When the complex formed by a Ba-on-Hf substitution and a S-on-O substitution in monoclinic HfO2 (charge -2, on the O site with 3 Hf at 2.04 to 2.14 Å, atom: Ba with 6 O at 2.37 to 2.67 Å and 1 S at 2.87 Å, part of the defect) is calculated with PBEsol ΔSCF on r²SCAN geometries (remark: such values missed their lab check, which had only other elements), the Ba 3d core-level binding energy shift relative to substitutional Ba on the Hf site in charge state -2 is 0.07 eV.